Simulation summary

Calculations on a Sb-for-Ni substitution (Sb(Ni)) in HNiOCl (space group Cm, #8) (1 in 9) with LDA+U yield a net spin magnetization integrated over the cell of 15 Bohr magnetons and a largest atomic spin magnetic moment of 1.677 Bohr magnetons.

Calculations on Al substituting for Zn in La2ZnPtO6 (space group C2/m) (1 in 4) with r²SCAN yield a net spin magnetization integrated over the cell of 1 Bohr magnetons and a largest atomic spin magnetic moment of 0.289 Bohr magnetons.

With LDA, we obtain for a Ni-for-Ga substitution (Ni(Ga)) in wurtzite gallium arsenide (space group P6₃mc, #186) (1 in 18) (remark: doubtful: the moment doesn't fit the electron count, so bands are partly filled on this k-mesh) a net spin magnetization integrated over the cell of 0.871 Bohr magnetons and a largest atomic spin magnetic moment of 0.379 Bohr magnetons.

Calculations on an In-for-Cd substitution (In(Cd)) (site 5 of 5) in ZnCd₅Se₅Te (space group Pmm2, #25) (1 in 10) with r²SCAN (remark: doubtful) yield a net spin magnetization integrated over the cell of 0.115 Bohr magnetons and a largest atomic spin magnetic moment of 0.029 Bohr magnetons.

Calculations on Mn substituting for Os (site 2 of 2) in OsSi2 (space group Cmce) (1 in 8) with PBEsol yield a net spin magnetization integrated over the cell of 1 Bohr magnetons and a largest atomic spin magnetic moment of 1.063 Bohr magnetons.

Calculations on a Ni-for-Nb substitution (Ni(Nb)) in layered lithium niobite (1 in 8) with r²SCAN yield a net spin magnetization integrated over the cell of 3 Bohr magnetons and a largest atomic spin magnetic moment of 1.208 Bohr magnetons.

With r²SCAN+D3(BJ), we obtain for Te substituting for Cl in SrH12O6Cl2 (space group P321) (1 in 4) a net spin magnetization integrated over the cell of 1 Bohr magnetons and a largest atomic spin magnetic moment of 0.389 Bohr magnetons.

Calculations on a N-for-O substitution (N(O)) (2-fold site) in hexagonal lithium potassium sulfate (1 in 24) with HSE03 yield a net spin magnetization integrated over the cell of 1 Bohr magnetons and a largest atomic spin magnetic moment of 0.518 Bohr magnetons.

Calculations on an Y-for-vanadium substitution (Y(V)) in lutetium orthovanadate (space group C2/c, #15) (1 in 4) with AM05 yield a net spin magnetization integrated over the cell of 2 Bohr magnetons and a largest atomic spin magnetic moment of 0.480 Bohr magnetons.

With r²SCAN+rVV10, we obtain for a neutral missing Ge atom (v(Ge)) (site 4 of 14) in SnGe₁₄Si (space group R3m, #160) (48-atom cell) (remark: doubtful) a net spin magnetization integrated over the cell of 0.000 Bohr magnetons.

With r²SCAN, we obtain for a neutral missing Cl atom (Va(Cl)) in TlGeVCl₆ (space group P312, #149) (27-atom cell) a net spin magnetization integrated over the cell of 7 Bohr magnetons and a largest atomic spin magnetic moment of 2.245 Bohr magnetons.

Calculations on a neutral H interstitial in Cs2ThBr5I (space group I4mm) (36-atom cell) with PBEsol yield a net spin magnetization integrated over the cell of 1 Bohr magnetons and a largest atomic spin magnetic moment of 0.769 Bohr magnetons.

Calculations on Fe substituting for Al (next to 6 Al and 6 Nb) in Nb3Al5 (space group P4/mmm) (1 in 20) with HSE06 (remark: doubtful) yield a net spin magnetization integrated over the cell of 2.402 Bohr magnetons.

With AM05, we obtain for a neutral missing Mg atom (v(Mg)) in MgRbH₂F (space group P4/mmm, #123) (40-atom cell) (remark: doubtful: the moment doesn't fit the electron count, so bands are partly filled on this k-mesh) a net spin magnetization integrated over the cell of 1.554 Bohr magnetons and a largest atomic spin magnetic moment of 0.086 Bohr magnetons.

With HSEsol, we obtain for a neutral missing Al atom (v(Al)) in a sheet of AlSCl (36-atom cell) (remark: doubtful) a net spin magnetization integrated over the cell of 3 Bohr magnetons.

With TPSSh, we obtain for Sb substituting for Sn (site 4 of 5) in Sn5S4Se6 (space group P3m1) (1 in 15) (remark: doubtful) a net spin magnetization integrated over the cell of 0.500 Bohr magnetons and a largest atomic spin magnetic moment of 0.076 Bohr magnetons.